Within r2SCAN+U, LaNiB3O7 (Cmme) is found to have an isochoric specific heat at 298 K of 0.504 J/(g K).